Calculated properties

Formula  Symmetry  Method  Atomic volume [Å3/atom]
BiCdIrO6  P-31c  r²SCAN  13.2
AuRh₅Ti₆  Immm, no. 71  r²SCAN  15.0